{"compound": "GaF3(01-12) surface at its five-coordinated site", "system": "top Ga atom (originally bonded to 5 F) carrying 3 CH3 (the surface has 3 F fewer), simulation cell with a 2.01 nm² cross-section parallel to the surface", "method": "r2SCAN+rVV10", "remark": "a state may be metastable", "Bader atomic charge of Ga [e]": 1.45, "total Bader charge of the ligands [e]": -0.96, "displacement of the Ga atom toward the vacuum [Å]": 2.92, "d_min(Ga–surface) [Å]": 1.97, "Nb(Ga–surface), remaining": 1}
{"compound": "dimerized Si(100)-(2×1) with one terminal Si-H bond per dimer atom", "system": "etch step (*Si)2(*SiH)SiH + H(g) → (*Si)(*SiH)SiH2 + *Si (H• breaking the Si-Si back bond; doped with As; As in place of a subsurface Si, two bonds from the site), computational cell spanning 1.18 nm² in the surface plane", "method": "HSE06-D3(BJ)//r2SCAN+rVV10", "remark": "not checked against measurements; a state is metallic, and so sensitive to the k-mesh; for very heavy doping, and the dopant's effect is uncertain by about 0.1 eV; its electronic state is in doubt", "reaction energy from separated reactants to product [eV]": -1.80}
{"compound": "gas-phase ion-pair formation e⁻ + RuCp(CO)2 → RuCp(CO)⁻ + CO⁺ + e⁻", "method": "B2GP-PLYP-D3(BJ)//ωB97X-D3(BJ)", "remark": "not checked against measurements", "thermodynamic threshold energy at 0 K [eV]": 15.14}
{"compound": "missing O atom near the interface of amorphous Al2O3 with amorphous InGaZnO4", "system": "distance from interface 2 into the amorphous Al2O3: 0.4 Å", "method": "DFT-r2SCAN", "remark": "one site in one model; one charge is only metastable; the same calculation in HSE06 missed its lab check", "defect level (+1/0) above EV of a-InGaZnO4 [eV]": 1.67}
{"compound": "Ru(0001) (clean) vs. a-SiO2 (4.1 OH nm⁻²)", "system": "initial uptake of tricarbonyl(trimethylenemethane)ruthenium after the inhibitor trimethoxy(propyl)silane (100 Pa; a layer with a one-molecule gap in each cell wherever it stays), partial pressure of the precursor: 10 Pa", "method": "transition-state theory on rev-vdW-DF2//r2SCAN+rVV10 (no better than guessing on published processes)", "remark": "this method missed its lab check on sticking probabilities; first steps on ideal surfaces, not a film's selectivity; one patch of a glass that a learned potential made; the reference surface relaxed to a lower form; the slab has a lower form; this approach missed its lab check on selectivity; uptake on Ru(0001) may be too high", "log10 of the Ru(0001)/SiO2 uptake rate ratio at 150 °C": 8.7}
{"compound": "C", "space_group": "Fd-3m, No. 227", "system": "point defect F_C, charge -1, spin 1, about C3v symmetry, nucleus: C with 4 C at 1.54 to 1.55 Å, 2.51 Å from the atom with the most spin, mean of 3 alike", "method": "DD-PBE0 on HSE06 geometries", "isotropic ¹³C hyperfine coupling constant [MHz]": 7.10, "dipolar ¹³C hyperfine coupling constant T (A∥ = a_iso + 2T) [MHz]": -0.71, "site spin magnetisation (Voronoi-cell integration) [electrons]": 0.013}
{"compound": "interstitial O in a stack of amorphous HfO2 between TaN(001) electrodes", "system": "1.9 Å from the electrode's outer plane at interface 2, 8.0×10¹³ per cm²", "method": "DFT-r2SCAN", "remark": "one site in one model", "number of electrons transferred from the defect to the electrode (Bader)": -1.11, "shortest bond length of the O atom, to Hf [Å]": 2.03, "qB(O), the net Bader charge [e]": -1.32}
{"compound": "complex between the products HfF3 and HF of the gas-phase HfF4 + H abstraction reaction", "system": "spin-1/2 state", "method": "PBE0-D3(BJ)//ωB97X-D3(BJ)", "remark": "not checked against measurements; strong spin-orbit coupling is left out", "enthalpy relative to the separated reactants at 298 K [kJ mol⁻¹]": 64.7}
{"compound": "the gas-phase dissociative electron attachment e⁻ + SiCl2(OSiMe3) → SiCl(OSiMe3) + Cl⁻", "method": "B2GP-PLYP-D3(BJ)//ωB97X-D3(BJ)", "remark": "not checked against measurements", "thermodynamic threshold energy at 0 K [eV]": -0.72}
{"compound": "Mo(110), with half a layer of O in threefold hollows (2×1)", "system": "intact adsorbed MeSO3H, coverage 0.89 per nm²", "method": "r2SCAN on r2SCAN+rVV10 geometries", "remark": "at best metastable, as a reacted form is lower", "post-adsorption work function φ [eV]": 4.90}
{"compound": "gas-phase reaction IrF5 + H2 → IrHF4 + HF", "method": "PBE0-D3(BJ)", "remark": "not checked against measurements; oxidative addition wasn't searched", "Δ‡H (one step, 298 K, from separated reactants) [kJ mol⁻¹]": -8.7, "entropy of the transition state relative to the separated reactants at 298 K and 1 bar, single step [J/(mol K)]": -132}
{"compound": "the gas-phase reaction Ni(iPrCp)2 → Ni(iPrCp) + iPrCp", "method": "PBE0-D3(BJ)", "shortest Ni-C bond to the ligand that leaves, measured in the reactant before dissociation [Å]": 2.171, "maximum Ni–C bond distance to the dissociating ligand in the undissociated reactant [Å]": 2.187, "total WMBO to the leaving ligand": 0.89, "q_Bader(leaving ligand) in the reactant [e]": -0.42, "electronic dissociation energy with fragments kept at their geometries in the reactant [kJ mol⁻¹]": 385}
{"compound": "wurtzite GaN", "space_group": "P63mc", "system": "Ni on Ga's site, charge -1, spin 1, about C1 symmetry, nucleus: N with 3 Ga at 1.90 to 1.92 Å and 1 Ni at 2.01 Å, 2.01 Å from the atom with the most spin, the higher in isotropic coupling's size of 2 such", "method": "r2SCAN on HSE06 geometries", "remark": "in a test radical the isotropic part was over 25% off the all-electron value", "¹⁴N Fermi contact hyperfine constant [MHz]": 9.72, "dipolar hyperfine coupling T of ¹⁴N (A∥ = A_iso + 2T) [MHz]": 2.16}
{"compound": "clean Si(001)-2×1, strained by −1.5% in its plane", "system": "reaction Ge (adatom) + Si (top layer) → Ge (top layer) + Si (adatom) (incorporation of an adatom), 2.29 nm² cell", "method": "HSE06-D3(BJ)//r2SCAN+rVV10", "remark": "not checked against measurements", "incorporation energy E_inc, negative for favourable incorporation [eV]": 0.05}
{"compound": "vapor-phase ligand metathesis of SiCl(CH3)3 with SiH2Cl2 giving SiCl2(CH3)2 and SiH2ClCH3", "method": "ωB97M-V//ωB97X-D3(BJ)", "remark": "not checked against measurements", "enthalpy change from reactants to products at 298 K [kJ mol⁻¹]": -12.6, "Gibbs free energy of the products relative to the reactants at 100 °C and 1 bar [kJ mol⁻¹]": -15.5, "Gibbs free energy of the products relative to the reactants at 200 °C and 1 bar [kJ mol⁻¹]": -16.3, "Gibbs free energy of the products relative to the reactants at 300 °C and 1 bar [kJ mol⁻¹]": -17.1, "Gibbs free energy of the products relative to the reactants at 400 °C and 1 bar [kJ mol⁻¹]": -17.9}
{"compound": "rock-salt phase of BeO", "system": "stress-free, space group Fm-3m, pseudocubic axes a ≤ b ≤ c", "method": "DFT (LDA)", "remark": "the same calculation in r2SCAN+rVV10 missed its lab check; the rock-salt cell is probably only metastable; the soft mode is very sensitive to the pseudopotentials", "soft-mode wavenumber along a [cm⁻¹]": 126, "soft TO mode frequency for E ∥ b [cm⁻¹]": 126, "soft-mode frequency (E ∥ c) [cm⁻¹]": 126, "a-axis soft-mode contribution normalized to the a-axis ionic dielectric constant": 1, "soft-mode fraction of the ionic dielectric constant along b": 1, "soft-mode share of the c-axis lattice permittivity": 1}
{"compound": "NiO(100) at zero adsorbate coverage", "system": "reaction Ni(acnac)2* + 2 H* (on O) → Ni vacancy holding 2 H + Ni(acnac)2(g) (acnac = 4-iminopent-2-en-2-olate) at a top Ni atom (originally bonded to 5 O), simulation cell with a 1.38 nm² cross-section parallel to the surface", "method": "ωB97M-V//r2SCAN+rVV10", "remark": "not checked against measurements", "energy to desorb the etch product [eV]": 2.83}
{"compound": "the reaction SiIN(CH3)2* → SiN(CH3)2* + I* on Si/Ti-terminated C54-TiSi2(131) (axes a < b < c)", "method": "harmonic transition-state theory on r2SCAN+rVV10//rev-vdW-DF2", "remark": "the same calculation in rev-vdW-DF2 missed its lab check on barriers; a bond is so stretched that an adsorbate may be little more than its pieces; the barrier may be far too high, as the path may not begin at the reactant's lowest pose; the path may not begin at the reactant's pose; the saddle is mainly another motion than the bond's breaking", "log10 of the forward rate constant in s⁻¹ at 200 °C": -2.5, "log10 of the forward rate constant in s⁻¹ at 300 °C": 0.1, "log10 of the forward rate constant in s⁻¹ at 400 °C": 2.0}
{"compound": "amorphous In-Ga-Zn oxide (In:Ga:Zn = 1:3:2)", "system": "Ga atom (bonded to 4 O; 2.86 Å from the defect) at interstitial H (charge -1; as H on metal; nearest metals In at 1.7 Å, Zn at 1.9 Å, Ga at 2.3 Å, Ga at 2.9 Å and In at 3.3 Å)", "method": "DFT-r2SCAN", "remark": "such values missed their lab check; a learned potential made the glass; usually not the lowest form at this charge", "C_Q (e²qQ/h) of ⁷¹Ga [MHz]": 13.4, "η (EFG)": 0.73}
{"compound": "the gas-phase reaction Zn(OtBu)2 → Zn(OH)(OtBu) + Me2C=CH2", "method": "ωB97M(2)//PBE0-D3(BJ)", "remark": "not checked against measurements", "reaction enthalpy change, ΔH_rxn (298 K) [kJ mol⁻¹]": 63.2}
{"compound": "PtAl2", "space_group": "Fm-3m, No. 225", "system": "0.2 at% Pt above stoichiometry", "method": "RPBE + dilute-defect thermodynamics", "remark": "the same calculation in r2SCAN missed its lab check on diffusion in compounds; a lower path may exist", "effective diffusion activation energy at 300 °C, Pt-site vacancy mechanism, E_f + Em [eV]": 4.77, "apparent diffusion activation energy at 300 °C, Al antisite–vacancy complex mechanism, formation plus migration [eV]": 6.29, "apparent diffusion activation energy at 300 °C, Pt antisite–vacancy complex mechanism, formation plus migration [eV]": 3.87}
{"compound": "hydroxylated monoclinic HfO2 (-111) facet with 2.3 terminal OH and 2.3 μ-OH groups per nm²", "system": "Zr atom (bonded to 3 N and 5 C) of intact adsorbed ZrCp(NMe2)3, adsorption density 0.76 nm⁻²", "method": "r2SCAN+rVV10", "shortest Zr–N bond [Å]": 2.05, "longest Zr-N bond distance [Å]": 2.27, "shortest Zr–C bond [Å]": 2.53, "longest Zr-C bond distance [Å]": 2.56, "height h above the top non-H atom of the adsorbate-free slab [Å]": 2.5}
{"compound": "amorphous CaMgSi2O6 network", "system": "reaction Ca-O + H2O → Ca-OH + H-O of one molecule with one Ca-O bond, averaged over 3 representative bonds", "method": "rev-vdW-DF2 on r2SCAN+rVV10 geometries", "remark": "the same calculation in r2SCAN+rVV10 missed its lab check on reaction energies; a learned potential made the glass; the search is unsure in glasses with a metal; many such bonds gave no path; at some sites the attacked bond doesn't fully break", "ΔE_rxn (vs. free molecule + empty glass, negative = favourable) [eV]": 0.61}
{"compound": "H interstitial in amorphous In-Ga-Zn-O (In:Ga:Zn = 3:2:1)", "system": "174-atom model no. 6", "method": "r2SCAN + transition-state theory", "remark": "a learned potential made the glass; the activation energy is too high, to judge by measurements", "log₁₀(D / cm² s⁻¹) in charge state +1 at 100 °C": -15.5, "log₁₀(D / cm² s⁻¹) in charge state +1 at 200 °C": -12.6, "log₁₀(D / cm² s⁻¹) in charge state +1 at 300 °C": -10.7, "log₁₀(D / cm² s⁻¹) in charge state +1 at 400 °C": -9.4}
{"compound": "Hf0.5Zr0.5O2 (orthorhombic, (100) orientation) on SiO2 (amorphous)", "system": "Zr atom (bonded to 6 O at 2.01 to 2.36 Å; 2.2 Å from the defect's centre; 3.7 Å into the orthorhombic Hf0.5Zr0.5O2 from the interface) at an O vacancy (charge 0; 1.8 Å into the orthorhombic Hf0.5Zr0.5O2 from the interface) in a stack", "method": "HSE06 ΔSCF", "remark": "atoms' shifts narrowly missed their lab check; one small model of the interface; the alloy is an ordered stand-in", "Zr 3d CLS vs. the same atom with the defect absent [eV]": -1.07}
{"compound": "reconstruction of the clean β-phase Ga2O3 (010) face, after HF adsorption (0.7 molecules nm⁻²)", "system": "simulation cell with a 1.37 nm² cross-section parallel to the surface", "method": "r2SCAN+rVV10", "remark": "a rebuilt layer, which a real surface needn't reach", "pre-modification mean Bader charge of surface O that becomes bonded to 1 added H [e]": -1.32, "final-state mean Bader charge of surface oxygen bonded to 1 added H [e]": -1.32, "⟨d(O–Ga)⟩ of the intact back bonds before modification for surface O bonded to 1 of the added H atoms [Å]": 1.848, "mean bond distance from surface O carrying 1 added H to its back-bonded Ga neighbours, intact bonds, after modification [Å]": 1.884}
{"compound": "fcc Cu Σ9 (114)[1-10] symmetrical tilt grain boundary containing C", "system": "boundary loaded with 0.92 solute atoms per nm²", "method": "RPBE", "remark": "the same calculation in r2SCAN missed its lab check; a lower structure may exist", "solute segregation energy from its most stable site in bulk Cu to the most favourable segregation site (negative for exothermic segregation) [eV]": -0.37}
{"compound": "gaseous C5Me5", "system": "name: pentamethylcyclopentadienyl radical", "method": "r2SCAN-D4//ωB97X-D3(BJ)", "remark": "not checked against measurements", "vertical IE [eV]": 6.81, "electron affinity at the fixed neutral geometry [eV]": 0.93, "vertical photodetachment energy of the anion [eV]": 1.35}
{"compound": "*SiH2CH3 → *SiHCH3 + *H on the Co/Si-terminated CoSi(100) facet", "method": "harmonic transition-state theory on RPBE//rev-vdW-DF2", "log10 of the forward rate constant in s⁻¹ at 200 °C": 12.6, "log10 of the forward rate constant in s⁻¹ at 300 °C": 12.7, "log10 of the forward rate constant in s⁻¹ at 400 °C": 12.8, "log10 of the reverse rate constant in s⁻¹ at 300 °C, per site at unit coverages": 12.1}
{"compound": "periclase (MgO)", "system": "point defect Co_Mg, ground-state configuration in each charge state", "method": "DD-r2SCAN", "remark": "the supercell may bias an open shell's anisotropy; not checked against measurements", "one third of the trace of the isotropic elastic dipole tensor, Tr(P)/3, in the 0 charge state (positive if the defect expands the lattice) [eV]": 1.0}
{"compound": "amorphous In-Ga-Zn-O (In:Ga:Zn = 1:1:4)", "system": "O atom (of a hydroxyl; neighbours Zn at 2.04 Å (which has 5 O), Zn at 2.05 Å (4 O), In at 2.14 Å (5 O); H at 0.991 Å; 0.99 Å from the defect) at interstitial H (charge +1; as a hydroxyl; nearest metals In at 2.5 Å, Zn at 2.5 Å, Zn at 2.5 Å, Zn at 2.7 Å and In at 2.8 Å)", "method": "DFT-r2SCAN", "remark": "such values missed their lab check; a learned potential made the glass; includes a lasting rearrangement of the glass; the sign means little, as η is near 1", "¹⁷O quadrupole coupling constant (C_Q) [MHz]": 4.43, "η (EFG)": 0.95}
{"compound": "gaseous SbH2(OEt)", "system": "name: ethoxodihydridoantimony", "method": "ωB97X-D3(BJ)", "zero-point vibrational energy (ZPVE) [eV]": 2.300}